Computed values

We ran HSE12 on orthorhombic CoPt2Cu3 (space group Cmcm) (remark: doubtful) and found that its E_mix (ref. CoCu and PtCu, both P63/mmc) is -69.67 meV atom⁻¹.